Formula	Symmetry	Functional	Result
Sr2IrSbN	P4/mmm, No. 123	r²SCAN+rVV10	average Sr Bader charge 1.42 e; average Ir Bader charge -0.19 e; average Sb Bader charge -1.36 e; average N Bader charge -1.29 e
AgIrS2	P63/mmc	r²SCAN	nearest-neighbour Ir–S distance 2.37 Å; nearest-neighbour Ag–S distance 2.38 Å
Zr3CoGa	C2/m, No. 12	r²SCAN	magnitude of the Ga quadrupole coupling constant 4.67 MHz; highest NQR transition frequency for Ga 2.66 MHz
Na2LiPdF6	P21/c, No. 14	r²SCAN shifted to the HSE06 gap	RI (long-wavelength limit) 1.58; high-frequency relative permittivity 2.51; refractive index at 589 nm 1.62; Δn (long-wavelength limit) 0.043; Δn at 589 nm 0.046; V_d 19